{"compound": "M'-type yttrium orthotantalate", "system": "titanium incorporated on the tantalum sublattice, defect formation energy minimized over growth conditions", "method": "r²SCAN with HSE06 band edges", "remark": "further charges may be stable", "formation energy with Fermi level in mid gap [eV]": -0.15}
{"compound": "MgMoO4·H2O", "space_group": "#2", "system": "fluorine incorporated on the oxygen sublattice, 2i site, fractional coordinates 0.14, 0.63, 0.83, growth regime where this defect forms most readily", "method": "r²SCAN with HSE06 band edges", "formation energy with Fermi level in mid gap [eV]": 0.81}
{"compound": "scandium(III) iodide (ScI3)", "space_group": "#148", "system": "selenium incorporated on the iodine sublattice, defect formation energy minimized over growth conditions", "method": "r²SCAN+rVV10 with HSE06 band edges", "formation energy with Fermi level in mid gap [eV]": 1.26}
{"compound": "LaSbS2Br2", "space_group": "#14", "system": "tin incorporated on the antimony sublattice, at (0.23, 0.66, 0.95), Wyckoff 4e, for the growth condition that minimizes the defect's E_f", "method": "r²SCAN+rVV10 with HSE06 band edges", "remark": "further charges may be stable", "formation energy with Fermi level in mid gap [eV]": 0.29}
{"compound": "Sc3GaO6", "space_group": "#148", "system": "zirconium incorporated on the scandium sublattice, defect formation energy minimized over growth conditions", "method": "r²SCAN with HSE06 band edges", "remark": "further charges may be stable", "formation energy with Fermi level in mid gap [eV]": -0.25}
{"compound": "PbTiO3", "space_group": "C2/c", "system": "Tl on Pb's site, in the growth that favours it most", "method": "r²SCAN with HSE06 band edges", "formation energy with Fermi level in mid gap [eV]": 0.04}
{"compound": "SrCaZnP2", "space_group": "#36", "system": "aluminum incorporated on the zinc sublattice, defect formation energy minimized over growth conditions", "method": "r²SCAN with HSE06 band edges", "formation energy with Fermi level in mid gap [eV]": 0.33}
{"compound": "KAuS5", "space_group": "#72", "system": "chlorine incorporated on the sulfur sublattice, 8j position, fractional coordinates 0.07, 0.16, 0, at the defect's most favourable allowed chemical potentials", "method": "r²SCAN with HSE06 band edges", "formation energy with Fermi level in mid gap [eV]": 2.15}
{"compound": "GeS", "space_group": "P21/m", "system": "Ge vacancy, in the growth that favours it most", "method": "r²SCAN+rVV10 with HSE06 band edges", "remark": "The perfect crystal gains by a distortion that a defect or a carrier set off in another calculation, so it is probably unstable at 0 K, and these numbers are for the undistorted form", "formation energy with Fermi level in mid gap [eV]": 0.23}
{"compound": "Cu2CdSiTeSe3", "space_group": "Cm", "system": "F on Te's site, in the growth that favours it most", "method": "r²SCAN with HSE06 band edges", "formation energy with Fermi level in mid gap [eV]": 1.39}
{"compound": "benitoite-type BaSnSi3O9", "system": "aluminum incorporated on the silicon sublattice, defect formation energy minimized over growth conditions", "method": "r²SCAN with HSE06 band edges", "remark": "further charges may be stable", "formation energy with Fermi level in mid gap [eV]": 0.77}
{"compound": "AuAsOS", "space_group": "#4", "system": "sulfur-on-arsenic antisite defect, 2a (0.03, 0.75, 0.59), allowed μ_i giving the lowest defect ΔH_f", "method": "r²SCAN with HSE06 band edges", "formation energy with Fermi level in mid gap [eV]": 1.91}